molybdenite (MoS2) (space group P63/mmc, hexagonal), sulfur-site chlorine | r2SCAN+rVV10 | Bader charge of the Cl atom (defect charge +1) -0.49 e | Bader charge of the Cl atom (defect charge 0) -0.54 e
GaAl7N8 (space group Cm), interstitial Cl, an ordered alloy | r2SCAN | Bader charge of the Cl atom (defect charge +1) -0.34 e | Bader charge of the Cl atom (defect charge -1) -0.95 e